Simulation summary

r2SCAN meta-GGA gives O-vacancy defect near the interface of an amorphous HfO2 film on amorphous InGaZnO4 (at a depth of 0.0 Å in amorphous HfO2 from interface 1, with 2 Hf, 1 In and 1 Zn nearest neighbors) (remark: one site in one model; includes a wider rearrangement of the stack; not converged with the cell's size; a lower structure may be missing; the same calculation in HSE06 missed its lab check) an effective electron correlation energy, U_eff, of the defect in charge state +1 of -3.14 eV.
r²SCAN on r²SCAN+rVV10 geometries predicts that the reaction Ge-O + H2O → Ge-OH + H-O of one molecule with one Ge-O bond in a-GeO2 (single typical site: bond length 1.76 Å, Ge under attack with 4 O neighbors, departing O with 2 Ge neighbors and a bond angle of 126°) (remark: the same calculation in r2SCAN+rVV10 missed its lab check on reaction energies; a learned potential made the glass; other bonds change too) has an energy change on reaction, starting from the free gas and the gas-free glass (negative when favoured) of 0.12 eV.
PBE0-D3(BJ)//ωB97X-D3(BJ) predicts that the gas-phase dissociation Zr(iPr)Cl3 → Zr(iPr)Cl2 + Cl (remark: not checked against measurements) has a ΔE_diss(0 K) of 5.02 eV.
r2SCAN meta-GGA predicts that Ag diffusion via vacancies in TaC (Fm-3m, cubic) (replacing tantalum, with a tantalum-site vacancy as its partner) has a Bader atomic charge of silver in the transition-state configuration of 0.34 e, a magnetic moment of Ag at the transition state of 0.0 μ_B, a relaxation volume at the saddle point of 8.9 Å³, a shortest Ag–C separation in the transition-state geometry of 2.11 Å and a shortest Ag–Ta separation in the transition-state geometry of 2.63 Å.
optB88-vdW//rev-vdW-DF2 gives the reaction AlH(Cp)* → AlH* + (Cp)* on Al/Co-terminated CoAl(110) (remark: this method puts whole depositions too far uphill) a reaction energy E_rxn, non-interacting separate adsorbates of 0.14 eV.
CCSD(T)//ωB97X-D3(BJ) gives IF4 → IF3 + F (gas phase) (remark: not checked against measurements) a ΔE_diss(0 K) of 1.83 eV.
r2SCAN meta-GGA gives the intrinsic stacking fault (ISF) on (111) in ZnSe (F-43m, cubic) (2% in-plane biaxial compression) a dilatation normal to the fault plane of 0.018 Å and an electron potential energy discontinuity at the fault, positive if higher on the cation-face side of -0.001 eV.
r²SCAN+rVV10 gives hexafluoroacetylacetone (enol) adsorbed on W(110), with half a layer of O in threefold hollows (2×1) (non-dissociative adsorption, θ = 0.88 nm⁻²) a deformation energy of the surface of 0.53 eV, an adsorbate deformation energy of 4.27 eV, a ΔE_int of the deformed adsorbate and slab of -6.49 eV and an adsorption energy contribution from nonlocal vdW correlation of -0.90 eV.